formula & symmetry & case & functional & result \\
\hline
Ti$_2$CuAl & P4/mmm & -1% (001) biaxial strain & EAM (force field) & energy relative to the unstrained cell 0.459 meV/atom; mean in-plane stress, positive in tension -0.468 GPa \\
GaTe & - & sheet, -2% biaxial strain in its plane & r²SCAN & mean electron mass 0.28 m_e \\